r²SCAN predicts that the (210) surface of Be2GeSiN4 (Pc) has a surface energy σ of 2.3 J/m2.